Simulation summary

formula & symmetry & functional & remark & enthalpy of formation [eV/atom] \\
\hline
rhombohedral Ni3Si4 & R-3m & BLYP & doubtful: it includes the strain energy of another functional's geometry & -0.16 \\
tetragonal TiIrAl2 & I-4m2 & vdW-DF-cx & doubtful: it includes the strain energy of another functional's geometry & -0.67 \\